With r2SCAN+rVV10, we obtain for As(0001) deposited on ZnGeP2(110) (remark: this method failed a lab check: work of separation) a separation work of 0.34 J/m^2.
With r2SCAN+rVV10, we obtain for SrTiO3(100) deposited on MgO(100) a separation work of 0.75 J/m^2, a closest atomic contact across the interface of 1.93 Å and an interface dipole potential of 0.41 eV.
With r2SCAN+rVV10, we obtain for I-42d CuAlSe2(110) on F-43m AlAs(110) a separation work of 1.51 J/m^2, a minimum atom–atom separation across the interface of 2.34 Å and an interface dipole energy of 0.10 eV.
Calculations on CuGaSe2(110) deposited on CdTe(110) with r2SCAN+rVV10 yield a separation work of 0.30 J/m^2, a closest atomic contact across the interface of 2.70 Å and an interface dipole potential of 0.43 eV.
Calculations on an In(101)/LiYF4(101) (scheelite structure) stack with r2SCAN+rVV10 (remark: this method failed a lab check: a work of adhesion's change between two substrates) yield an ideal work of separation (W_sep) of 0.29 J/m^2, an adhesion work (no more than twice the surface energy of the metal) of 0.29 J/m^2 and an equilibrium contact angle of 116 deg.
Calculations on hexagonal MoTe2(0001) deposited on trigonal La2O3(0001) with r2SCAN+rVV10 yield a separation work of 0.37 J/m^2, a closest atomic contact across the interface of 3.33 Å and an interface dipole potential of 0.02 eV.
With r2SCAN+rVV10, we obtain for MoSi2(001) deposited on Cu2ZnSnSe4(100) (remark: this method failed a lab check: work of separation) a separation work of 1.37 J/m^2.
With r2SCAN+rVV10, we obtain for Sr3P4(010) deposited on Ba4Sb2O(001) a separation work of 0.58 J/m^2, a closest atomic contact across the interface of 3.12 Å and an interface dipole potential of 0.11 eV.
With r2SCAN+rVV10, we obtain for an In(101)/ZnF2(100) (rutile structure) stack (remark: this method failed a lab check: a work of adhesion's change between two substrates) an ideal work of separation (W_sep) of 0.36 J/m^2, an adhesion work (no more than twice the surface energy of the metal) of 0.36 J/m^2 and an equilibrium contact angle of 108 deg.
Calculations on P21/m MoTe2(001) on F-43m BP(110) with r2SCAN+rVV10 (remark: this method failed a lab check: work of separation) yield a separation work of 0.32 J/m^2.
With r2SCAN+rVV10, we obtain for P63/mcm Y5Si3(10-10) on C2/m CuAl(11-2) a separation work of 2.85 J/m^2, a closest atomic contact across the interface of 2.40 Å and an interfacial contact potential of -1.39 eV.
Calculations on TbZn(100) deposited on Mo(100) with r2SCAN+rVV10 yield a separation work of 3.98 J/m^2, a closest atomic contact across the interface of 2.55 Å and an interfacial contact potential of 0.28 eV.